CaSi₂O₅ (Pnma) by r2SCAN+rVV10 => magnetic moment 0.0 μB per atom
BiPbZr₂₀Sb₁₂N₂ (P31m) by r2SCAN => magnetic moment 0.0 μB per atom